Calculated properties

1. Al(CH3)2ClF* + IrF5* → Ir(CH3)F5* + Al(CH3)ClF* step on the (110) surface of IrAl with mixed Al/Ir termination: r2SCAN+rVV10//rev-vdW-DF2 (remark: this method puts whole depositions too far uphill) reaction energy at infinite separation of the adsorbed species 0.57 eV
2. hydroxylated α-Al2O3(0001), with 15.3 bridging OH per nm², reaction O-H* + O-Si(SiCl3)Cl2* → (O)2Si(SiCl3)Cl* + HCl (later ligand exchange; following O-H* + Si2Cl6 → O-Si(SiCl3)Cl2* + HCl; the grafted Si is bonded to one O and two OH of the surface; SiCl3 = trichlorosilyl), 1.37 nm² cell: HSE06-D3(BJ)//r2SCAN+rVV10 (remark: not checked against measurements; other bonds change too) reaction energy to the separated products 0.99 eV
3. CH3NC(CH3)NC(ads) → CH2NC(CH3)NC(ads) + H(ads) on CoSi(100) with mixed Co/Si termination: r2SCAN+rVV10//rev-vdW-DF2 (remark: not checked against measurements; the slab's lower magnetic state isn't used) reaction energy at infinite separation of the adsorbed species 0.25 eV
4. bare IrO2(110), etch step ClF3(g) → ClF (near the surface, with no covalent bond to it) + 2 F (each on 1 Ir) (ClF3 breaking its Cl-F bond), 1.20 nm² cell: RPBE//r2SCAN+rVV10 (remark: not checked against measurements; a structure isn't fully relaxed; its electronic state is in doubt) ΔE_rxn (separated reactants → product) -4.11 eV
5. loss of one Cl atom from adsorbed BCl3 to the Ru(0001) surface, leaving BCl2* and Cl*: rev-vdW-DF2 (remark: not checked against measurements) reaction energy at infinite separation of the adsorbed species -0.96 eV
6. amorphous organosilicate dielectric (SiCOH) averaging 0.67 methyl groups per silicon atom (simulated as Si27C18O45H54), reaction Si-CH3 + H2 → Si-H + CH4 of one molecule with one Si-CH3 bond, lowest identified by screening such bonds: r2SCAN on r2SCAN+rVV10 geometries (remark: the same calculation in r2SCAN+rVV10 missed its lab check on reaction energies; the glass is a bond-switching model) reaction energy (relative to the gas-phase molecule and pristine glass, by-product in the gas phase, negative if exothermic) -0.32 eV
7. RhH(PF3)4* → RhH(PF3)3* + PF3* on Rh(111): rev-vdW-DF2 (remark: this method puts whole depositions too far uphill; an adsorbed state has a lower form, perhaps behind a barrier) reaction energy at infinite separation of the adsorbed species -2.45 eV
8. amorphous SiO2 dried to 1.4 free OH per nm², with strained Si atoms exposed, reaction MoCl5 → MoCl4* + Cl* at a full inhibitor layer of aniline (bound by aniline → C6H6N* + H*; 1.4 per nm²), lateral cell area: 1.45 nm²: HSE06-D3(BJ)//r2SCAN+rVV10 (remark: not checked against measurements; one patch of a glass that a learned potential made; the slab has a lower form) ΔE, separated reactants → adsorbed products -1.03 eV
9. loss of one H atom from adsorbed CH3C(CH)O to the Cu(111) surface, leaving CH3C(C)O* and H*: RPBE//rev-vdW-DF2 (remark: not checked against measurements) reaction energy at infinite separation of the adsorbed species 0.86 eV
10. loss of one H atom from adsorbed CH2CHCHCH2 to the Ir(211) surface, leaving CH2CHCCH2* and H*: rev-vdW-DF2 (remark: not checked against measurements) reaction energy at infinite separation of the adsorbed species 0.20 eV
11. loss of one H atom from adsorbed CHCHCHCHCC to the Mo(111) surface, leaving CCHCHCHCC* and H*: r2SCAN+rVV10//rev-vdW-DF2 (remark: not checked against measurements) reaction energy at infinite separation of the adsorbed species -0.65 eV
12. splitting of surface-bound CH3C(CH2)NH2 into surface-bound CH2C(CH2)NH2 and one hydrogen adatom on the (001) face of beta-Mo2N terminated by molybdenum and nitrogen: r2SCAN+rVV10//rev-vdW-DF2 (remark: not checked against measurements; the program warned about an electronic state) reaction energy at infinite separation of the adsorbed species -0.39 eV